compound, space group, method, result
C10H13NO6, "P1, #1", r2SCAN+rVV10, mean atoms-in-molecules (AIM) basin volume for C 9.0 Å³; mean atoms-in-molecules (AIM) basin volume for H 4.4 Å³; mean atoms-in-molecules (AIM) basin volume for O 16.4 Å³; mean atoms-in-molecules (AIM) basin volume for N 12.8 Å³
Rb4LiMn3Br12, Im-3m, r2SCAN+U+rVV10, bare plasma frequency ωpl 1.23 eV; √⟨v_F²⟩ 2.73 ×10⁵ m/s; resistivity–mean free path product (ρλ) 95.4 ×10⁻¹⁶ Ω m²; spin polarization P of the electric current 100 %